formula & symmetry & system & theory & minimum distance between the two gold atoms [Å] \\
\hline
Pt3Cu16Au2Zn3 intermetallic & P1, no. 1 & intermediate defect pair & r²SCAN & 3.587 \\
yttrium gold oxide Y7AuO12 & P1, no. 1 & intermediate defect pair & HSE & 4.003 \\